Simulation summary

β-In0.25Ga1.75O3/β-Ga2O3 on β-In0.25Ga1.75O3(010) by a dielectric-dependent hybrid with spin–orbit coupling (remark: this method failed a lab check: barrier for holes) => VBM of β-In$_{0.25}$Ga$_{1.75}$O$_{3}$ relative to β-Ga$_{2}$O$_{3}$ -0.0713 eV
Mg$_{x}$Zn$_{1-x}$O (x = 0.125)/ZnO heterojunction (substrate: Mg$_{0.125}$Zn$_{0.875}$O(0001)) by HSE06 with spin–orbit coupling (remark: this method failed a lab check: barrier for holes) => VBM of Mg$_{0.125}$Zn$_{0.875}$O relative to ZnO -0.0919 eV
β-(Al$_{x}$Ga$_{1-x}$)$_{2}$O$_{3}$ (x = 0.75)/β-(Al$_{x}$Ga$_{1-x}$)$_{2}$O$_{3}$ (x = 0.125) heterojunction (substrate: β-Al$_{0.5}$Ga$_{1.5}$O$_{3}$(010)) by a dielectric-dependent hybrid with spin–orbit coupling (remark: this method failed a lab check: barrier for holes) => VBM of β-Al$_{1.5}$Ga$_{0.5}$O$_{3}$ relative to β-Al$_{0.25}$Ga$_{1.75}$O$_{3}$ -0.166 eV
Cd$_{x}$Mg$_{1-x}$Se (x = 0.0625)/InP heterojunction (substrate: Cd$_{0.0625}$Mg$_{0.9375}$Se(110)) by HSE06 with spin–orbit coupling => VBM of Cd$_{0.0625}$Mg$_{0.9375}$Se relative to InP -1.34 eV, calculated band gap of Cd$_{0.0625}$Mg$_{0.9375}$Se 3.33 eV, calculated band gap of InP 1.24 eV
β-AlGaO$_{3}$/β-(Al$_{x}$Ga$_{1-x}$)$_{2}$O$_{3}$ (x = 0.375) heterojunction (substrate: β-Ga$_{2}$O$_{3}$(001)) by a dielectric-dependent hybrid with spin–orbit coupling (remark: this method failed a lab check: barrier for holes) => VBM of β-AlGaO$_{3}$ relative to β-Al$_{0.75}$Ga$_{1.25}$O$_{3}$ -0.0694 eV
KTa0.5Sb0.5O3/SrTiO3 on CaZr0.75Ti0.25O3(001) by a dielectric-dependent hybrid with spin–orbit coupling => VBM of KTa$_{0.5}$Sb$_{0.5}$O$_{3}$ relative to SrTiO$_{3}$ -0.865 eV, calculated band gap of KTa$_{0.5}$Sb$_{0.5}$O$_{3}$ 5.15 eV, calculated band gap of SrTiO$_{3}$ 3.41 eV
InP/Hg0.1875Mg0.8125Se on InP(110) by HSE06 with spin–orbit coupling => VBM of InP relative to Hg$_{0.1875}$Mg$_{0.8125}$Se 0.810 eV, calculated band gap of InP 1.38 eV, calculated band gap of Hg$_{0.1875}$Mg$_{0.8125}$Se 2.46 eV
GaN/In$_{0.1875}$Al$_{0.125}$Ga$_{0.6875}$N heterojunction (substrate: GaN(0001)) by HSE06 with spin–orbit coupling (remark: this method failed a lab check: barrier for holes) => VBM of GaN relative to In$_{0.1875}$Al$_{0.125}$Ga$_{0.6875}$N -0.113 eV
Sr$_{0.5}$Pb$_{0.5}$Zr$_{0.75}$Sn$_{0.25}$O$_{3}$/Ba$_{x}$Sr$_{1-x}$HfO$_{3}$ (x = 0.5) heterojunction (substrate: SrHf$_{0.75}$Ti$_{0.25}$O$_{3}$(001)) by a dielectric-dependent hybrid with spin–orbit coupling => VBM of Sr$_{0.5}$Pb$_{0.5}$Zr$_{0.75}$Sn$_{0.25}$O$_{3}$ relative to Ba$_{0.5}$Sr$_{0.5}$HfO$_{3}$ 1.21 eV, calculated band gap of Sr$_{0.5}$Pb$_{0.5}$Zr$_{0.75}$Sn$_{0.25}$O$_{3}$ 4.18 eV, calculated band gap of Ba$_{0.5}$Sr$_{0.5}$HfO$_{3}$ 6.00 eV
β-(In$_{x}$Ga$_{1-x}$)$_{2}$O$_{3}$ (x = 0.125)/β-Ga$_{2}$O$_{3}$ heterojunction (substrate: β-Al$_{0.5}$In$_{0.5}$GaO$_{3}$(010)) by a dielectric-dependent hybrid with spin–orbit coupling (remark: this method failed a lab check: barrier for holes) => VBM of β-In$_{0.25}$Ga$_{1.75}$O$_{3}$ relative to β-Ga$_{2}$O$_{3}$ -0.0805 eV
In$_{0.1875}$Al$_{0.375}$Ga$_{0.4375}$N/GaN heterojunction (substrate: GaN(10$\bar{1}$0)) by HSE06 with spin–orbit coupling (remark: this method failed a lab check: barrier for holes) => VBM of In$_{0.1875}$Al$_{0.375}$Ga$_{0.4375}$N relative to GaN -0.100 eV
CdS$_{1-x}$Te$_{x}$ (x = 0.1875)/GaSb heterojunction (substrate: GaSb(110)) by HSE06 with spin–orbit coupling => VBM of CdS$_{0.8125}$Te$_{0.1875}$ relative to GaSb -1.42 eV, calculated band gap of CdS$_{0.8125}$Te$_{0.1875}$ 1.38 eV, calculated band gap of GaSb 0.593 eV